NiPt5(010) slab (space group Cmmm, #65), terminated by 2 Pt over NiPt; r²SCAN; outward shift δz of outer Pt atoms with respect to mid-slab -0.05 Å
Ca5MnO6(201) slab (space group C2/m, #12), terminated by half a layer of Mn over O; r2SCAN+U; outward shift δz of outer Mn atoms with respect to mid-slab -0.27 Å
Ba5Si3(001) slab (space group P4/ncc, #130), terminated by Si over 4 Ba; r²SCAN; outward shift δz of outer Si atoms with respect to mid-slab -0.77 Å
CaMgAg(001) slab (space group Pnma, #62), terminated by Ca over Ag; r²SCAN; outward shift δz of outer Ca atoms with respect to mid-slab -0.11 Å
Dy3InS6 (space group Pnnm), (100) surface, ending in S over half a plane of Dy, DyS and 2 S; r²SCAN; outward shift δz of outer S atoms with respect to mid-slab -0.06 Å
ScPd2Pb (space group Fm-3m), (111) surface, ending in half a plane of Pb over Pd; r²SCAN; outward shift δz of outer Pb atoms with respect to mid-slab -0.07 Å
K3(CO3)F(0001) slab (space group R-3c, #167), terminated by half a layer of F over K3CO3; r²SCAN; outward shift δz of outer F atoms with respect to mid-slab -0.21 Å
CsK2(0001) slab (space group P63/mmc, #194), terminated by half a layer of K over Cs; r²SCAN; outward shift δz of outer K atoms with respect to mid-slab -0.14 Å
YSn2(021) slab (space group Cmcm, #63), terminated by Sn over Sn and Y; r²SCAN; outward shift δz of outer Sn atoms with respect to mid-slab 0.02 Å
TaON (space group C2/m), (100) surface, ending in N over Ta; r²SCAN; outward shift δz of outer N atoms with respect to mid-slab -0.07 Å
Ba2FeO3F(001) slab (space group P4/nmm, #129), terminated by F over Ba; r2SCAN+U; outward shift δz of outer F atoms with respect to mid-slab -0.15 Å
NaGdSe2(10-14) slab (space group R-3m, #166), terminated by NaGdSe2 over NaGdSe2; r2SCAN+rVV10; outward shift δz of outer Se atoms with respect to mid-slab 0.04 Å; outward shift δz of outer Gd atoms with respect to mid-slab -0.17 Å; outward shift δz of outer Na atoms with respect to mid-slab 0.00 Å
Yb3AuIn3Ge2(10-10) slab (space group P-62m, #189), terminated by Yb over Ge; r²SCAN; outward shift δz of outer Yb atoms with respect to mid-slab -0.16 Å
ErNi2B2(310) slab (space group C2/c, #15), terminated by NiB2 over Er; r²SCAN; outward shift δz of outer Ni atoms with respect to mid-slab -0.41 Å
TiPtAl(10-12) slab (space group P63/mmc, #194), terminated by PtAl over 2 Ti; r²SCAN; outward shift δz of outer Al atoms with respect to mid-slab -0.10 Å; outward shift δz of outer Pt atoms with respect to mid-slab -0.33 Å
CrSnO4(010) slab (space group Cmmm, #65), terminated by O over CrSnO2; r²SCAN; outward shift δz of outer O atoms with respect to mid-slab 0.01 Å
C16H12NiO12(011) slab (space group P-1, #2), terminated by O over H and CH; r2SCAN+rVV10; outward shift δz of outer O atoms with respect to mid-slab 0.12 Å
YNiAl3(100) slab (space group Pnma, #62), terminated by Y over Al; r²SCAN; outward shift δz of outer Y atoms with respect to mid-slab -0.04 Å
BaAg2Te2(001) slab (space group Pnma, #62), terminated by Te over Ag; r2SCAN+rVV10; outward shift δz of outer Te atoms with respect to mid-slab 0.09 Å
Bi2Si2O7(010) slab (space group C2/m, #12), terminated by Bi over 2 O; r²SCAN; outward shift δz of outer Bi atoms with respect to mid-slab -0.20 Å
LiRh(0001) slab (space group P-6m2, #187), terminated by half a layer of Li over Rh; r²SCAN; outward shift δz of outer Li atoms with respect to mid-slab -0.27 Å
YPtP (space group P-6m2), (0001) surface, ending in half a plane of Y over PtP; r²SCAN; outward shift δz of outer Y atoms with respect to mid-slab -0.42 Å
Cu2In2Te3S(001) slab (space group C2, #5), terminated by half a layer of Te over Cu; r2SCAN+rVV10; outward shift δz of outer Te atoms with respect to mid-slab 0.24 Å
double perovskite Ca2NiWO6(001) slab, terminated by half a layer of Ca2O2 over 2 O; r2SCAN+U; outward shift δz of outer O atoms with respect to mid-slab 0.02 Å; outward shift δz of outer Ca atoms with respect to mid-slab -0.33 Å